Within harmonic transition-state theory on optB88-vdW//rev-vdW-DF2, CHCCHCCO* → CHCCHC* + CO* on Rh(100) (remark: the same calculation in rev-vdW-DF2 missed its lab check on barriers) is found to have a 200 °C forward rate constant, log10(k/s⁻¹) of 7.0, a 300 °C forward rate constant, log10(k/s⁻¹) of 8.1, a 400 °C forward rate constant, log10(k/s⁻¹) of 8.8, a log10 of the reverse rate coefficient in s⁻¹ per surface site at 300 °C, for unit coverages of the reacting species of 0.6 and a log10 γ at 300 °C, γ = reaction probability per gas-surface collision of 0.0.

Within harmonic transition-state theory on RPBE//rev-vdW-DF2, the Ru(C2H4)F4* fragmentation step giving RuF4* + C2H4* on a RuAl(110) slab with an Al/Ru mixed termination (remark: only an estimate, as no saddle converged) is found to have a 200 °C forward rate constant, log10(k/s⁻¹) of 7.9, a 300 °C forward rate constant, log10(k/s⁻¹) of 8.9, a 400 °C forward rate constant, log10(k/s⁻¹) of 9.6 and a log10 of the reverse rate coefficient in s⁻¹ per surface site at 300 °C, for unit coverages of the reacting species of 6.3.

the loss of one H atom from adsorbed Ir(CH<sub>2</sub>CHCH<sub>2</sub>)<sub>3</sub> to the Ir(111) surface, leaving Ir(CH<sub>2</sub>CHCH<sub>2</sub>)<sub>2</sub>(CH<sub>2</sub>CHCH)* and H* was studied in harmonic transition-state theory on r2SCAN+rVV10//rev-vdW-DF2 (remark: the same calculation in rev-vdW-DF2 missed its lab check on barriers), where its 200 °C forward rate constant, log10(k/s⁻¹) equals 11.3, its 300 °C forward rate constant, log10(k/s⁻¹) equals 11.5, its 400 °C forward rate constant, log10(k/s⁻¹) equals 11.6 and its log10 of the reverse rate coefficient in s⁻¹ per surface site at 300 °C, for unit coverages of the reacting species equals -15.0.

Within harmonic transition-state theory on r2SCAN+rVV10//rev-vdW-DF2, the reaction N2H4* → 2 NH2* on Ru(0001) precovered with 1.3 hfac per nm² (1.59 nm² cell, hfac: hexafluoroacetylacetonate) (remark: the same calculation in rev-vdW-DF2 missed its lab check on clean surfaces' barriers) is found to have a 200 °C forward rate constant, log10(k/s⁻¹) of 6.7, a 300 °C forward rate constant, log10(k/s⁻¹) of 7.9, a 400 °C forward rate constant, log10(k/s⁻¹) of 8.8 and a log10 of the reverse rate coefficient in s⁻¹ per surface site at 300 °C, for unit coverages of the reacting species of -2.9.

Within harmonic transition-state theory on r2SCAN+rVV10//rev-vdW-DF2, MoBr<sub>4</sub>* dissociation to MoBr<sub>3</sub>* + Br* on CH<sub>3</sub>/Mo(110) with 7.1 CH<sub>3</sub> species/nm² (in-plane cell area 1.12 nm²) (remark: the same calculation in rev-vdW-DF2 missed its lab check on clean surfaces' barriers; may be too fast, as any rise to the separated fragments isn't counted) is found to have a 200 °C forward rate constant, log10(k/s⁻¹) of 8.6, a 300 °C forward rate constant, log10(k/s⁻¹) of 9.3, a 400 °C forward rate constant, log10(k/s⁻¹) of 9.9 and a common logarithm of the reaction probability per surface collision from the gas phase at 300 °C, layer blocking not included of 0.0.